At the HSE06 level, a (111) slab of L12 TaRh3 (11.1 Å thick film) shows a work function of 4.8 eV. According to r2SCAN, Li2NiIn in F-43m, #216 has a formation energy of -0.2 eV per atom.